Simulation summary

rock salt-type AlN:Y (16.7% of cations), stress-free, one quasi-random Al40Y8N48 cell / r²SCAN+rVV10 (remark: not checked against measurements) / unit-cell dimension a 4.229 Å
Si0.5Ge0.5(100) with OH and H coadsorbed at the Si and Ge sites, respectively, of every dimer, on alternate sides of the row, surface Ge atom (bonded to H and 2 Ge, and to C of the adsorbate; 1.4 Å below the adsorbate-free surface's top heavy atom) beside reacted acetylacetone (enol) (inserted into a surface Ge-Si bond), coverage 0.82 per nm² / PBEsol ΔSCF on r²SCAN+rVV10 geometries (remark: one random arrangement of the alloy; a 3p hole stands in for the 3d one; other products may be lower) / Ge 3d5/2 binding energy (referenced to the vacuum level of the adsorbate-free surface, calibrated to one measured line) 33.67 eV / Ge 3d5/2 core-level shift with respect to the substrate line 0.30 eV
formation of ScCl2* and CH3CH(CH2)CH3* from Sc(CH3CH(CH2)CH3)Cl2* on Al3Sc(111) terminated by both Al and Sc atoms / harmonic transition-state theory on optB88-vdW//rev-vdW-DF2 (remark: the same calculation in rev-vdW-DF2 missed its lab check on barriers; an earlier saddle may be higher) / decadic logarithm of the forward rate coefficient in s⁻¹ at 200 °C 9.5 / decadic logarithm of the forward rate coefficient in s⁻¹ at 300 °C 9.9 / decadic logarithm of the forward rate coefficient in s⁻¹ at 400 °C 10.3 / log10 of the backward rate constant in site⁻¹ s⁻¹ at 300 °C and unit coverages 11.9
gaseous ZrCl4(NH2Me) / PBE0-D3(BJ) / min. d(Zr-Cl) (central atom–ligand) 2.347 Å / largest Zr-Cl separation between central Zr and a ligand Cl 2.358 Å / d(Zr-N), centre to ligand 2.419 Å / q_IAO of the central Zr 1.28 e / net Bader charge on the Zr center 2.42 e
model SiOCH: methylated a-SiO2, 2.8 Si-CH3 nm⁻², 1.4 OH nm⁻², tetraisopropoxohafnium adsorbed, 1.45 nm² cell, gas at 10 Pa / transition-state theory on HSE06-D3(BJ)//r²SCAN+rVV10 (remark: not checked against measurements; one patch of a glass that a learned potential made; the slab may have a lower form) / log10 θ_eq of the intact molecule at 250 °C, neglecting reactions -4.9
single F adatom per surface supercell on Al-terminated θ-phase CuAl2(100), cut with its top layer 1.09 Å above the next (Al) layer, 115 Å² surface cell / DFT (r2SCAN) (remark: not checked against measurements; the bare face reconstructs in this cell) / k∥-conserving fraction of electron reflection 0.69 / share of reflected electrons that change band 0.26
amorphous indium gallium zinc oxide with an atomic ratio of In:Ga:Zn = 4:2:3, O atom (bonded to 1 Ga and 2 Zn; 2.64 Å from the defect) at interstitial H (charge +1; as a hydroxyl; nearest metals Zn at 2.5 Å, Zn at 2.5 Å, In at 2.5 Å, Ga at 2.8 Å and Ga at 2.8 Å) / DFT (r2SCAN) (remark: not checked against measurements; a learned potential made the glass; without the cell's charged background, about 0.2 eV higher per unit of positive charge; with the core hole its sign may differ) / initial-state O 1s core-level binding energy shift relative to the O average in the defect-free film 0.10 eV / O 1s binding energy shift in the initial-state approximation, relative to the same atom without the defect 0.05 eV
wurtzite GaN with In on 33.3% of the cation sites, (0001) film at -2% biaxial strain, one quasi-random Ga32In16N48 cell / DFT (r2SCAN) (remark: not checked against measurements) / unit-cell dimension a 3.238 Å / c-axis lattice parameter 5.425 Å
RuCl* dissociation to Ru* and Cl* on the Ru(0001) surface / r²SCAN+rVV10//rev-vdW-DF2 (remark: this method puts whole depositions too far uphill) / reaction energy at infinite separation of the adsorbed species -0.18 eV
the reaction 3 Rh(CH2CHCH2)3(g) + 4 SiH3N(CH3)2(g) → Rh3Si4(s) + 9 CH3CHCH2(g) + 4 CH3NCH2(g) + 7/2 H2(g) / CCSD(T) with measured sublimation enthalpies and rev-vdW-DF2's formation energy of the solid / enthalpy of reaction at 298 K -6.40 eV
HfZrO4 (Pc), vacancy of O next to a vacancy of Zr, polar orthorhombic phase, Hf and Zr in alternate (001) planes, charge -1, spin 1/2, on the O site with 1 Hf and 2 Zr at a mean 2.11 Å, about C1 symmetry, nucleus: Zr with 7 O at 2.07 to 2.27 Å, 3.79 Å from the atom with the most spin / r²SCAN on HSE06 geometries (remark: this charge is never the stable one; the isotropic part is numerically unsure by about 3 MHz; the isotropic part lacks core polarization; in a test radical the isotropic part was over 25% off the all-electron value) / ⁹¹Zr isotropic hyperfine coupling constant 3.91 MHz
trimolybdenum silicide (Pm-3n), substitutional titanium on the silicon site (TiSi) / LAK + defect scattering theory (remark: not checked against measurements) / residual resistivity increase per at.% of defects, dilute limit 8.31 μΩ cm per at.%
amorphous indium gallium zinc oxide with an atomic ratio of In:Ga:Zn = 2:1:1, O atom (bonded to 1 Ga and 2 Zn; 3.24 Å from the defect) at an O vacancy holding one H (charge +1; as H on metal; the missing O was bonded to 1 In, 1 Ga and 1 Zn; nearest metals Ga at 1.8 Å, In at 2.3 Å, Zn at 2.6 Å, Ga at 3.3 Å and Zn at 3.5 Å) / DFT (r2SCAN) (remark: such values missed their lab check; a learned potential made the glass) / ¹⁷O quadrupole coupling constant (C_Q) 4.36 MHz / η (EFG) 0.65
pristine (0001) facet of α-phase Al2O3, N atom (in C6H18N3Zr; bonded to 2 C and Zr) of reacted ZrCp(NMe2)3 (split into C6H18N3Zr (on Al and O) and C5H5 (on Al)), coverage 0.73 per nm² / PBEsol ΔSCF on r²SCAN+rVV10 geometries (remark: not checked against measurements; other products may be lower) / XPS chemical shift of N 1s relative to nitrogen bonded to 2 C and Zr in gaseous cyclopentadienyl tris(dimethylamino)zirconium 0.02 eV
wz-ZnO:Na,Al with 4.17% Na and 4.17% Al as percentages of all cation sites, stress-free, one quasi-random Zn44Na2Al2O48 cell / DFT (r2SCAN) (remark: not checked against measurements) / unit-cell dimension a 3.239 Å / c-axis lattice parameter 5.214 Å
B-doped 3C-SiC (F-43m) with 6.25% of the C sites substituted (3.0×10²¹ cm⁻³), periodic array of neutral dopants, at the undoped r2SCAN lattice, no spin-orbit coupling / HSE06 on r²SCAN geometries (remark: not checked against measurements) / unfolded-band spectral weight at k_F 56 % / B character of the band at the Fermi surface 18 % / replaced-atom character of the undoped band at the Fermi surface 4.5 %